Computed values

r2SCAN+rVV10 run on initially bare 4H-SiC(11-20), after adsorbing 1.9 I per nm², 1.07 nm² cell (remark: this method missed its lab check on level shifts) finished: valence-band maximum (VBM) of the upper half-slab on the absolute vacuum scale = -5.44 eV, conduction band edge of the slab's upper half on the absolute (vacuum) scale = -4.44 eV
DFT (r2SCAN) run on rhombohedral lanthanum aluminium oxide (R-3c, #167), defect pair of Hf substituting for Al and Sr substituting for La, charge 0, atom: O with 1 Al at 1.85 Å, 1 Hf at 2.01 Å, 3 La at 2.53 to 2.99 Å and 1 Sr at 2.79 Å, 2.0 Å from the defect finished: ground-state q_Bader(O) = -1.46 e, Bader charge difference Δq of O (defective minus pristine crystal) = 0.09 e
RPBE on rescaled rev-vdW-DF2 geometries run on inward diffusion of N at the Si/Ti-terminated Ti5Si3(0001) surface, the most weakly bound atom of an adsorbed layer of 10.4 N atoms/nm² (5 per cell), with the others left on the surface, from its most stable site up to 2.15 Å deep to that 2.15 to 4.3 Å deep (remark: not checked against measurements; metastable, as a structure with one of the layer's atoms under the surface lies lower; a lower minimum on the outer side makes the barrier from there higher; not the effective barrier, as the route passes a lower minimum that would trap the atom) finished: transition-state energy relative to the initial state, excluding zero-point energy = 2.36 eV
RPBE run on Pd at the coincidence interface of Mo(110) with Ru(0001), one solute atom per 1.05 nm², matched at 15:16 surface cells, rotated by 24.7°, Ru strained by 3% and 0.9% (remark: the same calculation in r2SCAN missed its lab check; an idealized interface, with no sites tried inside the Ru) finished: ΔW_sep per solute atom (Rice-Wang), solute on the Ru fracture surface, negative for embrittlement = -0.15 eV